Task: estimate the r²SCAN+rVV10 result for the reaction Si-H* + MoCl5 → Si-Cl* + MoHCl4 on 4H-SiC(0001), with one H on each top Si atom (0.98 nm² cell) (remark: not checked against measurements; on the hexagonally stacked one of this polytype's two terraces).
Answer: reaction energy to the adsorbed products, relative to the separated reactants -0.70 eV, reaction energy to the fully separated products, referenced to the separated reactants -0.32 eV and energy cost of desorbing the volatile by-product 0.38 eV